Simulation summary

| crystal | space group | case | theory | remark | d(Y–C) for the 4 closest C atoms [Å] | force constant k of the Y–C stretch (4 nearest C atoms) [eV/Å²] |
|---|---|---|---|---|---|---|
| C | Fd-3m, #227 | Y on a lattice site, q = -1 | DFT (PBEsol) | from a small supercell, whose images affect the defect strongly | 1.97 | 28.2 |